Simulation summary

cubic copper tantalum telluride (Cu₃TaTe₄) [P4̄3m] / DFT (PBEsol) / G_VRH 23.78 GPa / Hill-averaged Young's modulus 58.55 GPa / elastic constant C11 68.57 GPa / elastic constant C12 20.14 GPa / elastic constant C44 23.49 GPa
MgCd2Se3 [P3m1] / DFT (PBEsol) / G_VRH 15.21 GPa / Hill-averaged Young's modulus 41.46 GPa / elastic constant C11 76.18 GPa / elastic constant C12 40.85 GPa / elastic constant C13 35.58 GPa
rock-salt BaS [Fm-3m], at 0.5 GPa / DFT (LDA) / G_VRH 27.95 GPa / Hill-averaged Young's modulus 71.38 GPa / elastic constant C11 122.4 GPa / elastic constant C12 18.74 GPa / elastic constant C44 18.01 GPa
rhombohedral YKS₂ [R3̄m] / DFT (PBEsol) / G_VRH 30.04 GPa / Hill-averaged Young's modulus 74.29 GPa / elastic constant C11 96.52 GPa / elastic constant C12 25.87 GPa / elastic constant C13 25.78 GPa
LiHgAs [F-43m] / PET-OMat-S (machine-learned potential) / G_VRH 20.98 GPa / Hill-averaged Young's modulus 54.61 GPa / elastic constant C11 67.04 GPa / elastic constant C12 35.12 GPa / elastic constant C44 25.20 GPa / ν (Hill average) 0.301
AgCuRu [P3m1] / PET-OMat-S (machine-learned potential) / G_VRH 59.91 GPa / Hill-averaged Young's modulus 160.0 GPa / elastic constant C11 290.3 GPa / elastic constant C12 139.2 GPa / elastic constant C13 93.73 GPa / elastic constant C33 241.9 GPa
hexagonal Sc₂Ge [P6₃/mmc] / PET-OMAD-S (machine-learned potential) / G_VRH 43.40 GPa / Hill-averaged Young's modulus 110.2 GPa / elastic constant C11 135.7 GPa / elastic constant C12 78.31 GPa / elastic constant C13 31.52 GPa / elastic constant C33 164.1 GPa
rock salt caesium chloride [Fm3̄m] / DFT (PBEsol) / G_VRH 6.78 GPa / Hill-averaged Young's modulus 17.67 GPa / elastic constant C11 34.84 GPa / elastic constant C12 5.10 GPa / elastic constant C44 3.75 GPa / frequency of the highest optical mode at Γ in the computed cell 109.0 cm-1 [expt.: CsCl (CsCl type, Pm-3m): shear modulus = 10.14 GPa (286 K, Hill average from single-crystal constants, ultrasonic pulse); CsCl (Pm-3m): Young's modulus = 25 GPa]
ScY2GaN4 [R-3m] / PET-OMAD-S+D3(BJ) (machine-learned potential) / G_VRH 85.78 GPa / Hill-averaged Young's modulus 223.4 GPa / elastic constant C11 327.4 GPa / elastic constant C12 136.3 GPa / elastic constant C13 102.3 GPa / elastic constant C33 356.3 GPa
antifluorite Li2S [Fm-3m] / DFT (LDA) / G_VRH 36.34 GPa / Hill-averaged Young's modulus 86.37 GPa / elastic constant C11 92.39 GPa / elastic constant C12 23.08 GPa / elastic constant C44 37.51 GPa / ν (Hill average) 0.188
rock salt magnesium monosulfide [Fm3̄m] / DFT (PBEsol) / G_VRH 54.96 GPa / Hill-averaged Young's modulus 133.6 GPa / elastic constant C11 153.1 GPa / elastic constant C12 40.96 GPa / elastic constant C44 54.22 GPa
cubic aluminium nitride (AlN) [F4̄3m] / DFT (PBEsol) / G_VRH 119.5 GPa / Hill-averaged Young's modulus 299.5 GPa / elastic constant C11 287.9 GPa / elastic constant C12 158.9 GPa / elastic constant C44 180.5 GPa [expt.: AlN (P63mc): shear modulus = 131 GPa (ceramic, average over several tests, plate impact tests); AlN (hexagonal, P63mc): Young's modulus = 350 GPa (ceramic, approximate)]